| crystal | space group | system | method | remark | result |
|---|---|---|---|---|---|
| m-HfO2 | - | vacancy–Ti complex (V_O–Ti_Hf), 3-coordinate O site, mean O–Hf bond length 2.08 Å, spin-only moments 1 μB (charge +1) and 2 μB (charge 0) | r2SCAN | the spin is unsure; the host also self-traps holes; such barriers missed their lab check, and real ones can be far lower | classical capture barrier from the configuration-coordinate curves (hole capture at charge 0) 2.08 eV; Marcus capture barrier (hole capture at charge 0) 1.93 eV |
| 4H-SiC | - | O–vacancy complex (O_i–V_Si), at the h site of Si, total magnetic moment 0 μ_B for q = 0 and 1 μ_B for q = -1 | HSE06 | the same atoms are lower as another defect; the spin is unsure; may be a broken-symmetry spin state; from an extrapolated curve; such barriers missed their lab check, and real ones can be far lower | classical capture barrier from the configuration-coordinate curves (hole capture at charge -1) 1.27 eV |
| HfZrO4 | Pc | N on O's site, on the O site with 2 Hf + 2 Zr neighbours at a mean 2.19 Å, net spin 1 μB at charge +4 and 0 μB at charge +3 | DD-r2SCAN | it has rearranged away from the named sites; one charge is never the lowest (negative U); such barriers missed their lab check, and real ones can be far lower | classical capture barrier from the configuration-coordinate curves (electron capture at charge +4) 2.24 eV; Marcus capture barrier (electron capture at charge +4) 1.94 eV |
| periclase (MgO) | - | interstitial H atom (H_i), total spin moment of 1 μB in the 0 charge state and 0 μB in the -1 charge state | HSE06 | one charge is never the lowest (negative U); such barriers missed their lab check, and real ones can be far lower | classical capture barrier from the configuration-coordinate curves (electron capture at charge 0) 0.02 eV; Marcus capture barrier (electron capture at charge 0) 0.03 eV; classical capture barrier from the configuration-coordinate curves (hole capture at charge -1) 1.09 eV; Marcus capture barrier (hole capture at charge -1) 0.64 eV |
| monoclinic ZrO2 | - | Zr-site Pt (Pt_Zr), total spin moment of 2 μB in the +2 charge state and 1 μB in the +1 charge state | HISS | the same atoms are lower as another defect; the host also self-traps holes; such barriers missed their lab check, and real ones can be far lower | classical capture barrier from the configuration-coordinate curves (hole capture at charge +1) 0.03 eV; Marcus capture barrier (hole capture at charge +1) 0.03 eV |
| β-Si3N4 | - | P–Ge complex (P_Si–Ge_Si), total magnetization (μB): 0 for q = -1, 1 for q = -2, metastable minimum for q = -2 | HSE06 | it has rearranged away from the named sites; one charge is never the lowest (negative U); such barriers missed their lab check, and real ones can be far lower | classical capture barrier from the configuration-coordinate curves (electron capture at charge -1) 0.19 eV |
| diamond-cubic Ge | Fd-3m | As on Ge's site next to P on Ge's site, net spin 0 μB at charge +2 and 1 μB at charge +1 | r2SCAN | the pair isn't bound at some charges; from an extrapolated curve; such barriers missed their lab check, and real ones can be far lower | classical capture barrier from the configuration-coordinate curves (electron capture at charge +2) 0.14 eV; Marcus capture barrier (electron capture at charge +2) 0.05 eV; classical capture barrier from the configuration-coordinate curves (hole capture at charge +1) 0.05 eV; Marcus capture barrier (hole capture at charge +1) 0.05 eV |
| wurtzite BeO | P63mc | vacancy of O, net spin 0 μB at charge -2 and 1 μB at charge -3 | r2SCAN | a lower electronic state was found; one charge is never the lowest (negative U); one vibration describes it poorly; such barriers missed their lab check, and real ones can be far lower | classical capture barrier from the configuration-coordinate curves (electron capture at charge -2) 0.22 eV; Marcus capture barrier (electron capture at charge -2) 0.22 eV |